Computed values

According to r²SCAN, the point defect Al_{Ni} in WCoNi2 in I4/mmm (1 of 18 replaced) has a substitution energy of -0.39 eV.

According to HISS, B2 FeSi has a density of states within about 0.4 eV of the Fermi level of 0.046 states/eV per atom.

At the r2SCAN+rVV10 level, the Zr5Fe4Co(110) surface in P4/mmm (t_film = 6.6 Å) shows a work function of 4.22 eV.

At the r²SCAN level, the point defect Al_{Ge} in Hf2Ge in I4/mcm (1 of 8 replaced) shows a density of states within about 0.4 eV of the Fermi level of 0.447 states/eV per atom.

At the r2SCAN+D3(BJ)-ATM level, the V(001) surface in Pm-3n (t_film = 11.2 Å) shows a density of states within about 0.2 eV of the Fermi level of 1.344 states/eV per atom.

At the vdW-DF3-opt2 level, the point defect Li_{Zn} in Zr2Cu2Zn in P4/mbm (1 of 6 replaced) (remark: doubtful: it includes the strain energy of another functional's geometry) shows a substitution energy of 0.97 eV.

At the rev-vdW-DF2 level, a (110) slab of MgYPt2 (approximately 7 Å thick) shows a work function of 4.05 eV.

At the PBEsol level, the point defect F_{O} (site 2 of 6) in Hf5ZrN4O6 in Cm (with 8.33% fluorine) (remark: doubtful) shows a net spin moment of the cell of 0.118 μB and a largest spin moment on one atom of 0.017 μB.

At the SG4 level, the MgZn4Se4Te(010) surface in Imm2 (t_film = 6.1 Å) (remark: doubtful: it includes the strain energy of another functional's geometry) shows a surface energy of 0.39 J/m².

At the HISS level, the neutral point defect v_{Nb} (site 2 of 3) in Ta5Nb3C2N2 in P3m1 (48-atom supercell) shows a density of states within about 0.4 eV of the Fermi level of 0.311 states/eV per atom.

According to HISS, the K2OsO2Cl4(101) surface in I4/mmm (t_film = 21.7 Å) has a calculated smallest direct gap of 4.167 eV.

According to LDA, the Ni3CuAl3(11-20) surface in R3m (t_film = 6.7 Å) (remark: doubtful: it includes the strain energy of another functional's geometry) has a surface energy of 1.63 J/m².

According to WC, a neutral Ga vacancy (4-fold site) in Ba2In5Ga3 in P-4m2 (30-atom cell, from the pure elements) (remark: doubtful: it includes the strain energy of another functional's geometry) has a defect formation energy of 0.74 eV.

According to r2SCAN+D3(BJ), SnZnSe2 in P6_3mc has a lattice constant a of 3.966 Å and a lattice constant c of 16.09 Å.

At the HSE06 level, a neutral Ge-on-Te antisite (site 4 of 4) in Sn2Ge3SeTe4 in Cm (30-atom cell) shows a calculated widest gap near the Fermi level of 0.556 eV and a calculated gap between filled and empty levels of 0.000 eV.

According to r2SCAN+SOC, the Ca5Pt2(001) surface in C2/c (t_film = 7.5 Å) (remark: doubtful: it includes the strain energy of another functional's geometry) has a surface energy of 0.79 J/m².

At the HSE06 level, BaTa6O16 in Amm2 shows a calculated widest gap near the Fermi level of 3.765 eV and a calculated gap between filled and empty levels of 3.765 eV.

According to r²SCAN, the neutral point defect v_{Li} in Cs2LiPO4 in Cmc2_1 (32-atom cell, chemical potentials of the pure elements) has a defect formation energy of 4.95 eV.

At the LDA level, the (001) surface of Cr4SnS8 in F-43m (15.0 Å film) shows a density of states within about 0.2 eV of the Fermi level of 0.306 states/eV per atom, a spin polarisation near the Fermi level of 73.00 % and a largest spin moment on one atom of 2.865 μB.

At the HSE06 level, the neutral point defect Sn_{Zr} in HfZrSnN in P-6m2 (32-atom supercell) shows a density of states within about 0.4 eV of the Fermi level of 0.354 states/eV per atom.

According to r2SCAN+SOC, Ti3Pd7 in C2/m has a density of states within about 0.2 eV of the Fermi level of 0.672 states/eV per atom.

According to PBEsol, the V4GaGe(101) surface in P4/mmm (t_film = 11.7 Å) has a surface energy of 2.77 J/m².

At the HSE06 level, the neutral point defect Pt_{Cu} (next to 3 Cu and 9 Pt) in Pt2Cu in P3m1 (supercell size: 36 atoms, chemical potential limit: Pt-rich) (remark: doubtful: it includes the strain energy of another functional's geometry) shows a defect formation energy of -0.17 eV.

At the LDA level, the Au8AgZn6(0001) surface in R-3 (t_film = 10.6 Å) shows a density of states within about 0.2 eV of the Fermi level of 0.286 states/eV per atom.